Computed values

B-doped layered hexagonal Al<sub>0.67</sub>Sc<sub>0.33</sub>N (8.33% of cation sites, layers held flat), on a wurtzite-phase (0001) template at 0% epitaxial strain, single quasirandom Al<sub>28</sub>Sc<sub>16</sub>B<sub>4</sub>N<sub>48</sub> supercell
functional: HSE06 on r2SCAN+rVV10 geometries
remark: not checked against measurements
total energy difference with respect to the wurtzite-phase film: 192.6 meV per formula unit

Y-doped layered hexagonal GaN (16.7% of cation sites, layers held flat), on a wurtzite-phase (0001) template at -2% epitaxial strain, single quasirandom Ga<sub>40</sub>Y<sub>8</sub>N<sub>48</sub> supercell
functional: r2SCAN meta-GGA
remark: not checked against measurements
total energy difference with respect to the wurtzite-phase film: 506.0 meV per formula unit

Y-doped layered hexagonal GaN (8.33% of cation sites, layers held flat), on a wurtzite-phase (0001) template at +1% epitaxial strain, single quasirandom Ga<sub>44</sub>Y<sub>4</sub>N<sub>48</sub> supercell
functional: DFT (PBEsol)
remark: not checked against measurements
total energy difference with respect to the wurtzite-phase film: 436.2 meV per formula unit

Mg-doped layered hexagonal ZnO (16.7% of cation sites, layers held flat), on a wurtzite-phase (0001) template at +3% epitaxial strain, single quasirandom Zn<sub>40</sub>Mg<sub>8</sub>O<sub>48</sub> supercell
functional: HSE06 on r2SCAN+rVV10 geometries
remark: not checked against measurements
total energy difference with respect to the wurtzite-phase film: 121.7 meV per formula unit

layered hexagonal (held flat) GaN with Sc on 41.7% of the cation sites, clamped to the wurtzite phase's (0001) plane at -1% biaxial strain, one quasi-random Ga28Sc20N48 cell
functional: r2SCAN meta-GGA
remark: not checked against measurements
total energy difference with respect to the wurtzite-phase film: 325.9 meV per formula unit

B-doped layered hexagonal GaN (16.7% of cation sites, layers held flat), on a wurtzite-phase (0001) template at +2% epitaxial strain, single quasirandom Ga<sub>40</sub>B<sub>8</sub>N<sub>48</sub> supercell
functional: HSE06 on r2SCAN+rVV10 geometries
remark: not checked against measurements
total energy difference with respect to the wurtzite-phase film: 375.6 meV per formula unit